Computed values

NbCo3Al2 [No. 123] / LDA / lowest optical phonon frequency at Γ (imaginary shown as negative): 138.1 cm^-1
ordered In0.4Al0.6As0.8Sb0.2 [No. 160] / r2SCAN / lowest optical phonon frequency at Γ (imaginary shown as negative): 35.20 cm^-1 / isotropic average of the lattice thermal conductivity tensor at 300 K: 18.19 W/m-K / phonon thermal conductivity perpendicular to the c-axis at 300 K: 21.51 W/m-K / average lattice thermal conductivity of the isotopically pure crystal at 300 K: 18.25 W/m-K
BaCa2SeO6 [No. 148] / r2SCAN / lowest optical phonon frequency at Γ (imaginary shown as negative): 90.20 cm^-1 / ε_∞ (isotropic average): 3.558 / mean long-wavelength refractive index: 1.886 / birefringence Δn (n_e − n_o): -0.015
SrPd2Zn [No. 166] / MACE-MPA-0 (machine-learned potential) / lowest optical phonon frequency at Γ (imaginary shown as negative): 68.19 cm^-1